compound	space group	system	method	remark	result
amorphous indium gallium oxide with an atomic In:Ga ratio of 1:1	-	In atom (bonded to 5 O; 2.94 Å from the defect) at interstitial H (charge +1; as a hydroxyl; nearest metals In at 2.7 Å, In at 2.7 Å, In at 2.9 Å, Ga at 2.9 Å and In at 3.0 Å)	r²SCAN	such values missed their lab check, which had only other elements; a learned potential made the glass; the sign means little, as η is near 1	¹¹⁵In C_Q 82 MHz; electric-field-gradient (EFG) asymmetry η 0.90
bare α-Al2O3(0001)	-	ordered monolayer of the amine C6H7N (R-NH2 → RNH2*, R = phenyl), 5.11 molecules per nm², 2 per cell	r²SCAN+rVV10 on rev-vdW-DF2 geometries	not checked against measurements	monolayer formation energy per molecule from the uncoated substrate and the vapor (negative values favorable) -1.56 eV
SiO2 (amorphous)	-	one CO2 molecule, most favorable site in one cell, center to nearest glass atom 2.98 Å before insertion, shortest contact after insertion 2.85 Å for O–O, no thermal motion	r²SCAN+rVV10	a learned potential made the glass	7th highest harmonic frequency from the guest-only partial Hessian 100 cm-1; 8th highest harmonic frequency from the guest-only partial Hessian 80 cm-1; 9th highest harmonic frequency from the guest-only partial Hessian 40 cm-1
F in place of one Rh atom in the top plane of the Rh(111) surface	-	F relaxes off the site	rev-vdW-DF2	this method missed its lab check on pure metals	energy to replace one rhodium atom with fluorine, referred to gaseous HF less half a molecule of H2 and to solid rhodium 1.14 eV; energy of the impurity at this site relative to the same kind of site 4.3 Å deep (negative means more stable here) -2.71 eV
the aqueous equilibrium [Cu(C3H4N2)(OH)] + C3H3N2⁻ ⇌ [Cu(C3H3N2)2]⁻ + H2O	-	ligand, in any protonation state: imidazole	PBE0-D3(BJ)/SMD//B3LYP-D4 with no outer waters	the same calculation in ωB97M-V/SMD missed its lab check; the method's mean absolute error on like measurements is 8.8 log units	base-10 logarithm of the binding constant K at 25 °C 7.9
H-covered Ge(100)-(2×1) at 1 ML (one H per dimer atom)	-	reaction Ge-H* + ZnEt2 → Ge-ZnEt* + C2H6 (ligand exchange on a hydrogen-ended surface), surface cell area 1.28 nm²	r²SCAN+rVV10	-	R(H-C) in the transition-state geometry, new bond 1.61 Å; R(Zn-Ge) in the transition-state geometry, new bond 2.72 Å; d(Ge–H) at the TS (bond cleaved) 1.93 Å; d(Zn–C) at the TS (bond cleaved) 2.10 Å; lower bound on ν‡ (imaginary mode, absolute value) 1139 cm-1
near-interface oxygen vacancy in a-HfO2/a-InGa3Zn2O8	-	at a depth of 2.0 Å in amorphous HfO2 from interface 1, with 3 Hf and 1 Zn nearest neighbors	HISS	one site in one model; includes a wider rearrangement of the stack; a charge may be bound only by the small cell; a lower structure may be missing; the same calculation in HSE06 missed its lab check	effective U for charge state +1 -1.18 eV
m-ZrO2(-111), clean before modification, with 1.5 O nm⁻² converted to 2 Br each	-	removal of one surface atom as ZrBr4(g), surface unit cell of 1.33 nm²	r²SCAN+rVV10	not checked against measurements; an upper bound	E_removal (easiest site found, any ligands from the surface) 8.80 eV
amorphous In-Ga-Zn oxide (In:Ga:Zn = 3:1:2)	-	Zn atom (neighbours O at 1.92, 1.98 and 2.03 Å; H at 1.71 Å; nearest metal In at 2.88 Å; 1.71 Å from the defect) at an O vacancy holding one H (charge +1; as H on metal; the missing O was bonded to 2 In, 1 Ga and 1 Zn; nearest metals Zn at 2.0 Å, In at 2.1 Å, Ga at 2.3 Å, In at 2.5 Å and Zn at 3.2 Å)	HSE06 on r²SCAN geometries	such values missed their lab check; a learned potential made the glass	C_Q(⁶⁷Zn) -18.7 MHz; electric-field-gradient (EFG) asymmetry η 0.52
SiC	F-43m	90° Shockley partial, Burgers vector 1/6⟨112⟩, line along ⟨110⟩, glide plane (111), core structure: glide set, with the double-period reconstruction, dipole array with cores 15 Å apart	HSE06 on r²SCAN geometries	not checked against measurements	total energy per unit length of dislocation line, E_core + Eel + ESF, C/Si core average 1.314 eV/Å
the reaction MoF5* → MoF4* + F* on Si-terminated Mo3Si(110)	-	-	r²SCAN+rVV10//rev-vdW-DF2	this method puts whole depositions too far uphill; a bond is so stretched that an adsorbate may be little more than its pieces	energy of reaction with all species adsorbed separately -0.60 eV
a-InGaZnO4	-	O atom (bonded to 2 Ga and 1 Zn; to 1 In, 1 Ga and 1 Zn without the defect; 3.45 Å from the defect) at interstitial H (charge -1; as a hydroxyl; nearest metals Ga at 2.4 Å, In at 2.5 Å, In at 2.7 Å, In at 2.9 Å and In at 3.1 Å)	LAK on r²SCAN geometries	such values missed their lab check; a learned potential made the glass; metals trap two of the electrons, and in HSE06 such forms are almost never as stable as charge +1; includes a lasting rearrangement of the glass	¹⁷O quadrupolar coupling constant C_Q 4.12 MHz
dissociative electron attachment to gas-phase MoOBr4 yielding O⁻ and MoBr4	-	-	r²SCAN-D4//ωB97X-D3(BJ)	not checked against measurements	thermochemical onset at 0 K 3.38 eV
clean W(110) surface	-	reaction [C5H4N]* + Mo(CO)6 → [C5H4N]Mo(CO)5* + CO at a full inhibitor layer of pyridine (bound by pyridine → C5H4N* + ½ H2; 4.7 per nm²), 10 Pa gas pressure, 1.48 nm² cell	transition-state theory on optB88-vdW//r²SCAN+rVV10	not checked against measurements; a higher saddle may lie on the way; with estimated vibrations	Arrhenius activation energy for reaction from the adsorbed state (250 °C) 3.14 eV; log10 of the first-order rate constant for reaction of the adsorbed species, in s⁻¹, at 250 °C -20.3; log10 of the rate constant of the reverse reaction in s⁻¹ at 250 °C 4.3; lg of the reactive collision probability at the surface at 250 °C -32.6
Ta atom adsorbed on Si-terminated C40-TaSi2(10-10)	-	surface atoms repositioned to the most stable arrangement identified in the cell of the ideal termination	RPBE + transition-state theory with r²SCAN vibrations	the same calculation in r2SCAN missed its lab check on pure metals' adatoms; its lowest form is Ta on Si's site plus Si adatom; a lower path may exist; this form of the face wouldn't be stable in equilibrium	log10 of the surface-defect hopping diffusivity in cm²/s at 300 °C, transverse to [010] -19.5; log10 of the surface diffusion coefficient for mass transport times layer thickness, δD_s in cm³/s, at 100 °C across [010] for the stoichiometric crystal -57.5; log10 of the surface diffusion coefficient for mass transport times layer thickness, δD_s in cm³/s, at 300 °C across [010] for the stoichiometric crystal -40.7; log10 of the surface diffusion coefficient for mass transport times layer thickness, δD_s in cm³/s, at 400 °C across [010] for the stoichiometric crystal -36.0
clean Mo(110) surface	-	C atom (in C4F4; bonded to 2 F and C, and to Mo of the surface) of reacted hexafluorobutadiene (split into C4F4 (on Mo) and 2 × F (on Mo)), areal coverage of 0.89 per square nanometer	r²SCAN+rVV10	other products may be lower	minimum bond distance r_min(C–F) 1.34 Å; length of the longest carbon–fluorine bond 1.51 Å; carbon–carbon bond length 1.46 Å; length of the C-Mo bond to the substrate 2.16 Å; z coordinate relative to the highest non-hydrogen atom of the slab without adsorbate 2.0 Å
reaction Ti(CH3CH(CH2)CH3)Cl3* → Ti(CH3C(CH2)CH3)Cl3* + H* on Al-terminated γ-TiAl(110)	-	-	r²SCAN+rVV10//rev-vdW-DF2	this method puts whole depositions too far uphill; the slab's lower magnetic state isn't used	energy of reaction with all species adsorbed separately 0.20 eV
RP Ba2TiO4	-	stress-free, space group Cmcm, the ideal Ruddlesden-Popper cell's axes a ≤ b, single domain at 0 K and fixed strain	r²SCAN+rVV10 with PBEsol's Born charges and ε∞	this method missed its lab check; functionals disagree over twofold along one direction; functionals give different space groups	minimum principal static relative permittivity 19.7; intermediate principal component of the diagonalized static dielectric tensor 75.1; largest principal component of the total (electronic + ionic) static dielectric tensor 122
gas-phase reaction TeO2Cl2⁻ → TeOCl2⁻ + O	-	-	ωB97M-V//ωB97X-D3(BJ)	not checked against measurements; unsure, as CCSD(T) disagrees	dissociation energy (T = 0 K) 2.66 eV
(0001) facet of a graphite crystal	-	one impact of a neutral 30 eV Ar atom, normal incidence, impact parameters 0.70 and 0.72 Å to two top-layer C atoms, slab at 0 K, depth measured from the topmost host atom, positive inward	r²SCAN molecular dynamics	one trajectory, not a mean	distance from the projectile to the nearest atom at 1.1 fs 3.39 Å; distance from the projectile to the nearest atom at 6.5 fs 2.76 Å; distance from the projectile to the nearest atom at 12 fs 2.16 Å; distance from the projectile to the nearest atom at 18.1 fs 1.70 Å; distance from the projectile to the nearest atom at 21.2 fs 1.63 Å; distance from the projectile to the nearest atom at 38.4 fs 2.42 Å
electron-impact cracking of CCl2Br gas to CClBr⁺ + Cl + 2e⁻	-	-	B2GP-PLYP-D3(BJ)//ωB97X-D3(BJ)	not checked against measurements	thermochemical onset at 0 K 11.76 eV
Ti2CN	I41/amd, No. 141	ordered alloy	r²SCAN	-	a-axis lattice constant 4.272 Å; unit-cell edge length c 8.582 Å; ΔHf (against diamond) -1.54 eV/atom
H–Si(100)(2×1) with one Si–H bond per dimer atom	-	Zn atom (in CH3Zn; bonded to C, and to Si of the surface) of reacted ZnMe2 (split into CH3Zn (on Si) and CH3 (on Si)), areal coverage of 0.85 per square nanometer	HSE06 ΔSCF on r²SCAN+rVV10 geometries	its lab check passed, but had no case like this; its calibration, in a metal, may not carry over; other products may be lower	Zn 2p3/2 BE (vs. E_vac of the adsorbate-free surface, one-point calibration to experiment) 1027.34 eV
monoclinic HfO2	P21/c	Au on Hf's site, charge 0, spin 1/2, about C1 symmetry, nucleus: O with 1 Au at 1.98 Å and 2 Hf at 2.09 to 2.13 Å, 2.77 Å from the atom with the most spin	DD-PBE0 on HSE06 geometries	this charge is never the stable one	a_iso(¹⁷O) -5.47 MHz; axial component of the ¹⁷O hyperfine tensor, (A∥ − A_iso)/2 -3.41 MHz; ¹⁷O quadrupolar coupling constant CQ -7.34 MHz; spin-up minus spin-down electron count in the atom's Voronoi cell 0.018 electrons